Computed values

| Formula | Space group | Case | Functional | Result |
|---|---|---|---|---|
| MgRu2Si | Fm-3m | - | r2SCAN | ΔE_f -0.36 eV/atom |
| Rb(AsF3)(BF4) | P1 | - | r2SCAN | net magnetic moment μ 0.00 μB/atom |
| K2HfSe3 | C2/m | - | r2SCAN+rVV10 | net magnetic moment μ 0.00 μB/atom |
| sodium azide | Immm | - | HSE06 | calculated E_g 5.14 eV |
| Rb2K2BeAs2 | R-3m | - | r2SCAN | ρ 2.64 g/cm3; formation energy ΔE_cp relative to the most competing phases 1 meV atom⁻¹; atomisation energy per atom 2.37 eV/atom |
| KPt(CN)3 | C2 | - | HSE06 | calculated E_g 4.65 eV |
| GaAsP2O8 | C2 | - | G0W0 from r2SCAN (with r2SCAN's spin-orbit coupling added) | calculated lowest direct energy gap at the G0W0 level including spin–orbit interaction 7.62 eV; calculated minimum direct gap minus fundamental gap from G0W0 with spin-orbit coupling 0.41 eV |
| YRh6Ge4 | P-6m2 | - | r2SCAN | net magnetic moment μ 0.00 μB/atom |
| Sb2SiO5 | C2/c | - | r2SCAN | net magnetic moment μ 0.00 μB/atom |
| Na2GeS3 | Pnma | gap: HSE06, wavelength: 589, thickness: 500 | r2SCAN with independent particles and HSE06's gap | spread in the absorption edge across light polarizations 0.94 eV; α(589 nm) 0.06 per μm; maximum theoretical power conversion efficiency (PCE) of a solar absorber layer 500 nm thick 13.3 %; independent-particle electronic dielectric constant 4.24 |
| ordered InSe0.5S0.5 | C2/c | - | r2SCAN+rVV10 | volume 24.0 Å³/atom |
| YBi2O4I | P4/mmm | - | r2SCAN+D4 | DOS effective mass of electrons m_de 0.25 m_e; smallest splitting between the lowest and next conduction bands near the conduction band minimum 1.76 eV; electron effective mass in the lightest direction 0.19 m_e; heaviest principal electron mass 0.48 m_e; vertical energy gap from the conduction band edge to the next band up 2.00 eV; density of states effective mass of holes m_dh 3.45 m_e |